Computed values

Within DFT (PBEsol), GaAl2N3 [Cm, no. 8] is found to have a mean atomic volume of 11 Å³/atom. ordered Hg0.5Zn0.5S [P3m1, no. 156] ((0001) plane strained biaxially by -1%) was studied in Stillinger-Weber (force field), where its mean atomic volume equals 22 Å³/atom.